{"formula": "TiGaAl2", "sg": "I4/mmm", "xc": "r²SCAN", "transport spin polarization (negative if minority spins dominate) [%]": 0.00, "lowest Drude plasma frequency in any crystal direction [eV]": 4.20, "intraband plasma frequency maximised over crystal directions [eV]": 4.82, "ρλ figure of merit [10⁻¹⁶ Ω m²]": 14.1, "ρλ along the best axis [10⁻¹⁶ Ω m²]": 13.5, "ρλ along the worst axis [10⁻¹⁶ Ω m²]": 15.6}
{"formula": "A15 Mo3Al", "xc": "r²SCAN", "transport spin polarization (negative if minority spins dominate) [%]": 0.00, "lowest Drude plasma frequency in any crystal direction [eV]": 4.20, "intraband plasma frequency maximised over crystal directions [eV]": 4.20, "ρλ figure of merit [10⁻¹⁶ Ω m²]": 14.4, "ρλ along the best axis [10⁻¹⁶ Ω m²]": 14.4, "ρλ along the worst axis [10⁻¹⁶ Ω m²]": 14.4}
{"formula": "beta-W-type Nb3In", "xc": "r²SCAN", "transport spin polarization (negative if minority spins dominate) [%]": 0.00, "lowest Drude plasma frequency in any crystal direction [eV]": 4.13, "intraband plasma frequency maximised over crystal directions [eV]": 4.13, "ρλ figure of merit [10⁻¹⁶ Ω m²]": 8.7, "ρλ along the best axis [10⁻¹⁶ Ω m²]": 8.7, "ρλ along the worst axis [10⁻¹⁶ Ω m²]": 8.7}
{"formula": "Ti5Ir3", "sg": "P4/mmm", "xc": "r²SCAN", "transport spin polarization (negative if minority spins dominate) [%]": 0.00, "lowest Drude plasma frequency in any crystal direction [eV]": 1.90, "intraband plasma frequency maximised over crystal directions [eV]": 3.43, "ρλ figure of merit [10⁻¹⁶ Ω m²]": 18.5, "ρλ along the best axis [10⁻¹⁶ Ω m²]": 14.6, "ρλ along the worst axis [10⁻¹⁶ Ω m²]": 39.7}
{"formula": "A15 Ti3Au", "xc": "r²SCAN", "transport spin polarization (negative if minority spins dominate) [%]": 0.00, "lowest Drude plasma frequency in any crystal direction [eV]": 2.56, "intraband plasma frequency maximised over crystal directions [eV]": 2.56, "ρλ figure of merit [10⁻¹⁶ Ω m²]": 17.5, "ρλ along the best axis [10⁻¹⁶ Ω m²]": 17.5, "ρλ along the worst axis [10⁻¹⁶ Ω m²]": 17.5}
{"formula": "Sc2OsRh", "sg": "Fm-3m", "xc": "r²SCAN", "transport spin polarization (negative if minority spins dominate) [%]": 0.00, "lowest Drude plasma frequency in any crystal direction [eV]": 6.87, "intraband plasma frequency maximised over crystal directions [eV]": 6.87, "ρλ figure of merit [10⁻¹⁶ Ω m²]": 8.6, "ρλ along the best axis [10⁻¹⁶ Ω m²]": 8.6, "ρλ along the worst axis [10⁻¹⁶ Ω m²]": 8.6}
{"formula": "Zr4TcZn3", "sg": "Im-3m", "xc": "r²SCAN", "transport spin polarization (negative if minority spins dominate) [%]": 0.00, "lowest Drude plasma frequency in any crystal direction [eV]": 3.27, "intraband plasma frequency maximised over crystal directions [eV]": 3.27, "ρλ figure of merit [10⁻¹⁶ Ω m²]": 16.6, "ρλ along the best axis [10⁻¹⁶ Ω m²]": 16.6, "ρλ along the worst axis [10⁻¹⁶ Ω m²]": 16.6}
{"formula": "Ba2Si3", "sg": "Cmcm", "xc": "r²SCAN", "transport spin polarization (negative if minority spins dominate) [%]": 0.00, "lowest Drude plasma frequency in any crystal direction [eV]": 1.14, "intraband plasma frequency maximised over crystal directions [eV]": 4.56, "ρλ figure of merit [10⁻¹⁶ Ω m²]": 28.5, "ρλ along the best axis [10⁻¹⁶ Ω m²]": 13.0, "ρλ along the worst axis [10⁻¹⁶ Ω m²]": 154.7}
{"formula": "SrRh2B2", "sg": "Fddd", "xc": "r²SCAN", "transport spin polarization (negative if minority spins dominate) [%]": 0.00, "lowest Drude plasma frequency in any crystal direction [eV]": 1.69, "intraband plasma frequency maximised over crystal directions [eV]": 2.70, "ρλ figure of merit [10⁻¹⁶ Ω m²]": 41.0, "ρλ along the best axis [10⁻¹⁶ Ω m²]": 31.5, "ρλ along the worst axis [10⁻¹⁶ Ω m²]": 74.3}
{"formula": "Rh3InPbS2", "sg": "R-3m", "xc": "r2SCAN+rVV10", "transport spin polarization (negative if minority spins dominate) [%]": 0.00, "root-mean-square Fermi speed ⟨v_F²⟩^(1/2) [10⁵ m/s]": 2.85, "lowest Drude plasma frequency in any crystal direction [eV]": 0.30, "ρλ figure of merit [10⁻¹⁶ Ω m²]": 727.6, "ρλ along the best axis [10⁻¹⁶ Ω m²]": 567.9, "plasma frequency along the a axis [eV]": 0.56}
{"formula": "Sc2Mg2Rh", "sg": "I4/mmm", "xc": "r²SCAN", "transport spin polarization (negative if minority spins dominate) [%]": 0.00, "lowest Drude plasma frequency in any crystal direction [eV]": 2.87, "intraband plasma frequency maximised over crystal directions [eV]": 4.27, "ρλ figure of merit [10⁻¹⁶ Ω m²]": 16.7, "ρλ along the best axis [10⁻¹⁶ Ω m²]": 14.4, "ρλ along the worst axis [10⁻¹⁶ Ω m²]": 25.1}
{"formula": "HfW", "sg": "Pm-3m", "xc": "r²SCAN", "transport spin polarization (negative if minority spins dominate) [%]": 0.00, "lowest Drude plasma frequency in any crystal direction [eV]": 8.62, "intraband plasma frequency maximised over crystal directions [eV]": 8.62, "ρλ figure of merit [10⁻¹⁶ Ω m²]": 4.2, "ρλ along the best axis [10⁻¹⁶ Ω m²]": 4.2, "ρλ along the worst axis [10⁻¹⁶ Ω m²]": 4.2}